Within RPBE, Si (elemental silicon) [No. 227] (under (111)[112̄] shear, all other stress components relaxed) is found to have a shear stress (true) at 1.4% applied shear strain of 0.75 GPa, a shear stress (true) at 3.5% applied shear strain of 1.84 GPa, a shear stress (true) at 7% applied shear strain of 3.50 GPa, a shear stress (true) at 10.5% applied shear strain of 4.89 GPa, a shear stress (true) at 14% applied shear strain of 5.96 GPa and a shear stress (true) at 17.5% applied shear strain of 6.70 GPa.
GaN (gallium(III) nitride) [No. 186] (B4 phase, fixed isotropic pressure 4 GPa, shear plane (0001), shear direction [11̄00], all other stresses relaxed, hydrostatic state as the reference for stress and strain) was studied in RPBE, where its shear stress (true) at 1.4% applied shear strain equals 1.23 GPa, its shear stress (true) at 3.5% applied shear strain equals 3.06 GPa, its shear stress (true) at 7% applied shear strain equals 6.00 GPa, its shear stress (true) at 10.5% applied shear strain equals 8.76 GPa, its shear stress (true) at 14% applied shear strain equals 11.3 GPa and its shear stress (true) at 17.5% applied shear strain equals 13.5 GPa.
Within GGA-PBEsol, ZrN (zirconium mononitride) [No. 225] (under (111)[112̄] shear, all other stress components relaxed) (remark: past the first instability in r2SCAN) is found to have a shear stress (true) at 49% applied shear strain of 43.3 GPa.
Within r²SCAN, an ordered alloy with yttrium at a site fraction x = 1/2 on the aluminum sublattice of AlN (aluminium nitride) [No. 186] (WZ, AlYN₂ cell, P3m1, net charge 0, full Y (0001) planes, pure shear on the (101̄0)[1̄21̄0] slip system, other σij relaxed) is found to have a shear stress (true) at 1.4% applied shear strain of 0.75 GPa, a shear stress (true) at 3.5% applied shear strain of 1.85 GPa, a shear stress (true) at 7% applied shear strain of 3.45 GPa, a shear stress (true) at 10.5% applied shear strain of 4.66 GPa, a shear stress (true) at 12.2% applied shear strain of 5.07 GPa and a shear stress (true) at 14% applied shear strain of 5.36 GPa.
Within RPBE, Ga₂O₃ (gallia) [No. 12] (β-Ga₂O₃ prototype, setting b < c < a, β = 104°, shear in the (100)[011] slip system, other σij = 0) is found to have a shear stress (true) at 1.4% applied shear strain of 1.06 GPa, a shear stress (true) at 3.5% applied shear strain of 2.66 GPa, a shear stress (true) at 7% applied shear strain of 5.29 GPa, a shear stress (true) at 10.5% applied shear strain of 7.86 GPa, a shear stress (true) at 14% applied shear strain of 10.3 GPa and a shear stress (true) at 17.5% applied shear strain of 12.4 GPa.
Ir (iridium) [No. 225] (under (110)[11̄0] shear, all other stress components relaxed) was studied in r²SCAN, where its shear stress (true) at 1.4% applied shear strain equals 2.69 GPa, its shear stress (true) at 3.5% applied shear strain equals 6.79 GPa, its shear stress (true) at 7% applied shear strain equals 13.3 GPa and its shear stress (true) at 10.5% applied shear strain equals 19.3 GPa.
Within r²SCAN, TiN [Fm-3m] (in shear on (111) along [-1-12], other stresses relaxed) is found to have a shear stress (true) at 1.4% applied shear strain of 3.10 GPa, a shear stress (true) at 3.5% applied shear strain of 7.54 GPa, a shear stress (true) at 7% applied shear strain of 14.2 GPa, a shear stress (true) at 10.5% applied shear strain of 20.0 GPa and a shear stress (true) at 14% applied shear strain of 24.9 GPa.
An ordered alloy with Si on 1 of 2 Ge sites in Ge [Fd-3m] (neutral GeSi cell of symmetry F-43m, in shear on (111) along [11-2], other stresses relaxed) was studied in RPBE, where its shear stress (true) at 1.4% applied shear strain equals 0.66 GPa, its shear stress (true) at 3.5% applied shear strain equals 1.61 GPa, its shear stress (true) at 7% applied shear strain equals 3.03 GPa, its shear stress (true) at 10.5% applied shear strain equals 4.25 GPa, its shear stress (true) at 14% applied shear strain equals 5.18 GPa and its shear stress (true) at 17.5% applied shear strain equals 5.82 GPa.
Within r²SCAN, an ordered alloy with carbon at a site fraction x = 1/8 on the gallium sublattice of GaAs (gallium(III) arsenide) [No. 216] (neutral Ga₇CAs₈ supercell, space group F4̄3m, (111)[112̄] shear, all other stress components relaxed) is found to have a shear stress (true) at 1.4% applied shear strain of 0.49 GPa, a shear stress (true) at 3.5% applied shear strain of 1.19 GPa, a shear stress (true) at 7% applied shear strain of 2.24 GPa, a shear stress (true) at 10.5% applied shear strain of 3.12 GPa, a shear stress (true) at 14% applied shear strain of 3.85 GPa and a shear stress (true) at 17.5% applied shear strain of 4.45 GPa.
Within RPBE, C (carbon) [No. 227] (under (111)[1̄1̄2] shear, all other stress components relaxed) is found to have a shear stress (true) at 1.4% applied shear strain of 6.84 GPa, a shear stress (true) at 3.5% applied shear strain of 17.3 GPa, a shear stress (true) at 7% applied shear strain of 35.4 GPa, a shear stress (true) at 10.5% applied shear strain of 53.7 GPa, a shear stress (true) at 14% applied shear strain of 72.0 GPa and a shear stress (true) at 17.5% applied shear strain of 89.6 GPa.
Nb (niobium metal) [No. 229] (under (112)[1̄1̄1] shear, all other stress components relaxed) was studied in RPBE, where its shear stress (true) at 1.4% applied shear strain equals 0.39 GPa, its shear stress (true) at 3.5% applied shear strain equals 0.72 GPa, its shear stress (true) at 7% applied shear strain equals 1.91 GPa, its shear stress (true) at 10.5% applied shear strain equals 3.44 GPa, its shear stress (true) at 14% applied shear strain equals 4.78 GPa and its shear stress (true) at 17.5% applied shear strain equals 5.68 GPa.
Within GGA-PBEsol, SiC (carborundum) [No. 216] (under (111)[112̄] shear, all other stress components relaxed) is found to have a shear stress (true) at 21% applied shear strain of 20.6 GPa, a shear stress (true) at 24.5% applied shear strain of 22.4 GPa, a shear stress (true) at 28% applied shear strain of 23.7 GPa, a shear stress (true) at 31.5% applied shear strain of 24.8 GPa, a shear stress (true) at 35% applied shear strain of 25.7 GPa and a shear stress (true) at 38.5% applied shear strain of 26.3 GPa.